Computed values

orthorhombic Ga$_4$PAsSb$_2$ (space group Pmm2), +1.5% strain applied along the [010] axis; SevenNet-0+D3(BJ) (machine-learned potential); softest optical mode frequency at q = 0 (negative if unstable) 50.11 cm⁻¹